Calculated properties

Compound, Space group, Functional, Remark, Calculated absorption onset energy minus bandgap [eV], Energy at which direct absorption first reaches 10 per micrometre [eV], 589 nm absorption coefficient due to k-conserving transitions [per μm], "Ideal solar cell efficiency η (thickness L = 0.5 μm, direct absorption) [%]"
La9Ni5O19 (lanthanum nickel oxide), Fmm2, r2SCAN+U shifted to the HSE06 gap, -, 0.33, 1.73, 11, 21.4
Ba2CaBi2 intermetallic, P-3m1, r2SCAN+rVV10 shifted to the HSE06 gap, -, 0.66, 1.38, 27, 9.1
K3PmTb2Te6, C2/m, r2SCAN+rVV10 shifted to the HSE06 gap, 4f levels left out, 0.91, 2.88, 0.00, 4.7
double perovskite Ca2FeWO6, -, r2SCAN+U shifted to the HSE06 gap, -, 0.17, 2.74, 0.00, 13.5
YCu3Te3 (yttrium copper telluride), R-3, r2SCAN shifted to the HSE06 gap, -, 0.55, 2.15, 7.2, 16.8
Ag2HgSnTe2S2, C2, r2SCAN+rVV10 shifted to the HSE06 gap, -, 0.02, 1.72, 17, 20.8
RbSbTe2, R-3m, r2SCAN+rVV10 shifted to the HSE06 gap, -, 0.46, 1.88, 18, 19.4
AuScGeS3, Cmcm, r2SCAN shifted to the HSE06 gap, -, 0.53, 1.98, 18, 19.5
Na3Pb2US6, C2/m, r2SCAN shifted to the HSE06 gap, -, 0.17, 3.04, 0.00, 13.5
Sr3GeO, Pnma, r2SCAN+rVV10 shifted to the HSE06 gap, -, 0.05, 1.37, 26, 23.2
Na4Sr3P4 (sodium strontium phosphide), Immm, r2SCAN shifted to the HSE06 gap, -, 0.28, 2.82, 3.4, 17.7
LaPdCrO6 (lanthanum palladium chromium oxide), P-31c, r2SCAN shifted to the HSE06 gap, -, 0.23, 2.26, 3.6, 19.1
Ce2O2Se, P-3m1, r2SCAN shifted to the HSE06 gap, -, 0.09, 2.73, 0.00, 8.3
Ca2H3I, P-3m1, r2SCAN shifted to the HSE06 gap, -, 0.80, 3.42, 0.00, 2.1
Mg2GaCrN4 (magnesium gallium chromium nitride), Pmn21, r2SCAN shifted to the HSE06 gap, -, 0.22, 2.24, 0.00, 14.4
NaScAt4, P2/m, r2SCAN+rVV10 shifted to the HSE06 gap, -, 0.01, 3.07, 0.00, 16.1